First-principles data

- Zr3NiGe3 (space group C2/m), (001) surface: the study of adsorption in HSE06+D4 (starting from r2SCAN's structures) adsorption energy of oxygen from HSE06 with the D4 dispersion correction -1.27 eV
- Sc4SbS3 (space group P63/mmc, no. 194): r2SCAN D_calc 4.26 g/cc, decomposition energy (negative if stable) 38 meV/atom, cohesive energy Ec 5.28 eV per atom, Fermi-level density of states 0.55 per eV per atom
- Cs2BeF4 (space group Pnma, no. 62): r2SCAN+rVV10 calculated band-gap energy 7.95 eV
- Sr3Pd7B2 (space group R-3m, no. 166), (01-15) face: r2SCAN (remark: perhaps lowered by a distortion) surface energy σ 1.01 J m⁻²